{"compound": "zincblende GaN with 18.8% Zr and 6.25% charge-compensating vacancies on the cation sublattice", "system": "fully relaxed, single Ga36Zr9N48 SQS", "method": "r2SCAN+rVV10", "average Bader charge of Ga [e]": 1.63, "average Bader charge of Zr [e]": 2.32, "average Bader charge of N [e]": -1.66}
{"compound": "amorphous InGaZnO4 (cooled at 3 K/ps)", "system": "O atom (bonded to 1 In, 1 Ga and 1 Zn; 2.17 Å from the defect) at interstitial H (charge -1; as a hydroxyl; nearest metals Zn at 2.5 Å, Zn at 2.6 Å, Ga at 2.7 Å, Zn at 2.8 Å and Ga at 3.2 Å)", "method": "HSE06 on r2SCAN geometries", "remark": "such values missed their lab check; a learned potential made the glass; metals trap two of the electrons, and in HSE06 such forms are almost never as stable as charge +1; includes a lasting rearrangement of the glass", "C_Q(¹⁷O) [MHz]": 3.90}
{"compound": "polar orthorhombic (Pca21) Hf0.5Zr0.5O2 with Y on 12.5% of the cation sites and W on 6.25% of the cation sites", "system": "fully relaxed, single Hf13Zr13Y4W2O64 SQS", "method": "LDA", "mean strain-clamped static permittivity, electronic plus ionic": 24.2, "ε_aa(0) at fixed strain, a being the long axis": 20.7, "static dielectric tensor component ε_22 at constant strain": 27.0, "static k value along the polar c axis at fixed strain": 25.0}
{"compound": "parallel-aligned 2L InSe under interlayer sliding from AbbA-BccB to AbbA-CaaC stacking", "system": "vertical pressure P_z = 2 GPa, site labels in bottom-up order, uppercase anions", "method": "r2SCAN+rVV10", "remark": "not checked against measurements", "shear DW energy (FK model) [eV/nm]": 0.955, "tensile DW energy (FK model) [eV/nm]": 1.606, "tensile DW width (FK model) [nm]": 4.09}
{"compound": "amorphous SiO2 with 4.1 OH per nm²", "system": "(cyclopentadienyl)tris(dimethylamido)hafnium adsorbed on a full inhibitor layer of trimethoxy(phenyl)silane (bound by SiPh(OMe)3 + H* → SiC8H11O2* + CH4O; 2.1 per nm²), less one molecule per cell,, 1.45 nm² cell, gas at 10 Pa", "method": "transition-state theory on rev-vdW-DF2//r2SCAN+rVV10", "remark": "not checked against measurements; one patch of a glass that a learned potential made; the reference layer relaxed to a lower form; the slab has a lower form; with estimated vibrations", "base-10 logarithm of the equilibrium fractional coverage of the intact adsorbate at 250 °C, without reactions": -6.5}
{"compound": "CO/Ge(100) adsorption system, bare p(2×2) substrate with buckled dimers", "system": "non-dissociative adsorption, θ = 0.78 nm⁻²", "method": "ωB97M-V//r2SCAN+rVV10", "remark": "the same calculation in r2SCAN+rVV10 missed its lab check", "adsorption energy (negative if bound) [eV]": -0.47}
{"compound": "O-covered Ir(111) (0.25 ML, fcc sites, 2×2)", "system": "surface Ir atom (bonded to 9 Ir, and to O of the adsorbate; 1.2 Å below the adsorbate-free surface's top heavy atom; one of 2 alike) beside intact adsorbed hexafluoroacetylacetone (enol), surface concentration Γ = 0.98 nm⁻²", "method": "r2SCAN on r2SCAN+rVV10 geometries", "remark": "a bond of the surface opens", "net Bader charge of the iridium atom in the ground state [e]": 0.17, "final-state Bader charge of Ir, including the core-hole charge [e]": 0.00, "range of initial-state Ir 4f7/2 core-level shifts among like atoms (max − min) [eV]": 0.26}
{"compound": "gas-phase electron-impact dissociative ionization e + SiCl2(OH2) → SiCl(OH2)⁺ + Cl + 2e", "method": "ωB97M-V//ωB97X-D3(BJ)", "remark": "not checked against measurements", "thermodynamic threshold energy at 0 K [eV]": 10.65}
{"compound": "aqueous conversion of [ScF2(H2O)4]⁺ (octahedral, singlet) to [ScF2(H2O)5]⁺ (pentagonal bipyramidal, singlet)", "system": "H₂O(l) used to balance the equation", "method": "r2SCAN-D4/SMD//B3LYP-D4 with no outer waters", "remark": "not checked against measurements", "standard ΔG at 25 °C [kJ/mol]": 14.8}
{"compound": "CuAu-ordered GaAlAs2", "space_group": "P-4m2", "system": "P on Al's site, an ordered alloy", "method": "HSE06", "remark": "a charge may not be stable", "zero-phonon line (ZPL) for electron capture at q = +2 [eV]": 0.99, "Franck–Condon relaxation energy on electron trapping by the +2 charge state [eV]": 0.20, "mean phonon energy of the q → q − 1 electron-capture transition with q = +2 [meV]": 28, "lower bound on the HR factor for electron capture at charge +2": 7.3, "classical ΔE_b for nonradiative electron capture at charge +2 [eV]": 0.76, "PL peak position for radiative electron capture by the +2 charge state [eV]": 0.79}
{"compound": "Mo guest atoms at the symmetric (10-11)[1-210] tilt boundary of hcp Ru", "system": "substitutional at Ru site, 1.52 solute atoms/nm²", "method": "PBEsol + Landauer transport", "remark": "the same calculation in r2SCAN missed its lab check on pure metals' clean boundaries; may not be converged", "solute-induced increase in specific grain boundary resistance [fΩ m²]": 0.031, "RA [fΩ m²]": 0.314, "electron reflection coefficient R (mean) [%]": 33.7, "Landauer–Büttiker conductance per unit area [×10¹⁵ S/m²]": 1.072}
{"compound": "rhombohedral BaTiO3", "space_group": "R3m", "system": "As on Ba's site", "method": "HSE06", "remark": "this charge state isn't settled", "nearest-neighbour As–O distance, charge state +3 [angstrom]": 1.73, "off-centre displacement of the As atom at charge +3 [angstrom]": 1.51, "nearest-neighbour As–O distance, charge state +1 [angstrom]": 1.82, "off-centre displacement of the As atom at charge +1 [angstrom]": 0.99}
{"compound": "beta-gallium(III) oxide", "space_group": "C2/m, No. 12", "system": "V_O, on O bonded to 3 Ga at 1.87 Å on average, magnetization 1 μB per cell at charge +1 and 0 μB per cell at charge 0, not the lowest-energy form at charge +1", "method": "HSE06", "remark": "one charge is never the lowest (negative U)", "(1+/0) charge transition level above the VBM [eV]": 2.00, "(1+/0) charge transition level below the CBM [eV]": 2.21}
{"compound": "gaseous FeF2(CO)3⁻", "system": "doublet, anion of: tricarbonyldifluoroiron", "method": "ωB97X-D3(BJ)", "remark": "a ground state's spin is unsure", "zero-point vibrational energy [eV]": 0.761}
{"compound": "In_W defect 3.1 Å beneath the Si-terminated surface of tetragonal WSi2(112)", "method": "BEEF-vdW on rescaled rev-vdW-DF2 geometries", "remark": "the same calculation in rev-vdW-DF2 missed its lab check on pure metals; metastable, as a structure with a displaced host atom lies lower", "ΔE_sub (In from InH3(g) − 3/2 H2(g), W to W(s)) [eV]": 1.71, "energy of the impurity at this site relative to the same kind of site 5.1 Å deep (negative means more stable here) [eV]": -0.57}
{"compound": "interstitial H in amorphous In-Zn oxide (In:Zn = 1:3)", "system": "153-atom sample no. 3", "method": "HISS", "remark": "a learned potential made the glass; the activation energy is too high, to judge by measurements", "activation energy for long-range migration out of the deepest trap site, charge +1 [eV]": 1.54}
{"compound": "F atom loss from gaseous WF3(NH2) to form WF2(NH2)", "method": "PBE0-D3(BJ)//ωB97X-D3(BJ)", "remark": "not checked against measurements; a ground state's spin is unsure", "energy required to break the bond at T = 0 K [eV]": 5.06}
{"compound": "bare Mo(110) surface", "system": "reaction SiH2(NEt2)2 → SiH(NEt2)2* + H* (SiH2(NEt2)2 = bis(diethylamino)silane), in-plane cell area 1.12 nm², pressure of the gas 10 Pa", "method": "transition-state theory on rev-vdW-DF2//r2SCAN+rVV10", "remark": "this method missed its lab check on sticking probabilities; an upper limit; crowded by its periodic images; no saddle was found", "log10 of the net rate per site in s⁻¹ at 150 °C, ignoring competing reactions": 4.3, "log10 of the net rate per site in s⁻¹ at 250 °C, ignoring competing reactions": 4.2, "log10 of the net rate per site in s⁻¹ at 350 °C, ignoring competing reactions": 4.2, "log10 of the net rate per site in s⁻¹ at 450 °C, ignoring competing reactions": 4.2}
{"compound": "adsorbed ClF3 on a bare monoclinic HfO2 (-111) surface", "system": "coverage 0.76 per nm², reacted: split into FCl (on O) and 2 × F (on Hf), 2 Cl-F bonds opened", "method": "RPBE-D3//r2SCAN+rVV10", "remark": "not checked against measurements; other products may be lower", "reactive adsorption energy relative to the gas-phase molecule (negative = exothermic) [eV]": -3.14}
{"compound": "CH2CHC(ads) on TiN(100) with N/Ti termination", "method": "rev-vdW-DF2", "net charge of the adsorbed species by Bader analysis [e]": -0.61, "change in work function due to adsorption of one adsorbate per 1.07 nm² [eV]": 0.41, "maximum harmonic vibrational wavenumber of the adsorbate [cm⁻¹]": 2992}
{"compound": "W5Si3", "space_group": "I4/mcm", "system": "0.2 at.% excess Si", "method": "PBEsol + dilute-defect thermodynamics", "remark": "the same calculation in r2SCAN missed its lab check on diffusion in compounds; a lower path may exist", "effective activation energy for diffusion along c via the Si antisite-vacancy pair at 300 °C (formation + migration) [eV]": 3.42, "effective activation energy for diffusion along c via the W antisite-vacancy pair at 300 °C (formation + migration) [eV]": 7.44, "effective diffusion activation energy, interstitial W, c direction, 300 °C, including formation and migration contributions [eV]": 8.02}
{"compound": "an O vacancy with added S near the interface of amorphous HfO2 on amorphous In2O3", "system": "0.6 Å into the amorphous In2O3 from interface 1", "method": "r2SCAN", "remark": "one site in one model; not checked against measurements", "E_b(S) at constant q = 0 (vs. free S atom, E_b > 0 means bound) [eV]": 3.44}
{"compound": "H-saturated Si(100)-2×1 (two H per dimer, one on each Si)", "system": "band of the bend of CH bonded to two C and Hf (mixed with the C-C stretch of CH bonded to two C and Hf; the highest in wavenumber of 6 such; 2 modes per cell) at the reacting site after the step Si-H* + HfCp(NMe2)3 → Si-Hf(C5H5)(NMe2)2* + HNMe2, computational cell 1.2 nm² in area", "method": "PBEsol", "remark": "the product may have lower forms", "intensity-weighted mean harmonic frequency [cm⁻¹]": 1424}
{"compound": "Cl⁻ production by DEA to gas-phase AgCl(C2H4) with Ag(C2H4) as the neutral fragment", "method": "PBE0-D3(BJ)//ωB97X-D3(BJ)", "remark": "not checked against measurements", "thermodynamic threshold energy at 0 K [eV]": 0.65}